orthorhombic In₃GaAs₂P₂ (Pmm2)
functional: HISS
energy of mixing from In3GaP4 and In3GaAs4 in the Pmm2 structure: 5.532 meV/atom